DFT results

Mg2CaPAs in P3m1 by r2SCAN meta-GGA → lowest Γ-point phonon frequency excluding acoustic modes (imaginary reported as negative) 138.2 1/cm, lattice thermal conductivity at 300 K, averaged over x, y and z 6.211 W/mK, in-plane (⊥ c) lattice thermal conductivity at 300 K 6.826 W/mK, lattice thermal conductivity in the c direction at 300 K 4.981 W/mK, orientation-averaged phonon thermal conductivity at 300 K for isotopically pure material 6.322 W/mK
ZnPt5Se in P4/mmm by GGA-PBEsol → lowest Γ-point phonon frequency excluding acoustic modes (imaginary reported as negative) 65.87 1/cm, phonon-limited basal-plane resistivity at 300 K 35.09 μΩ·cm, 300 K lattice-scattering resistivity along c 44.26 μΩ·cm, electron-phonon interaction constant lambda 0.407, electron mean free path λ (300 K) 6.850 nm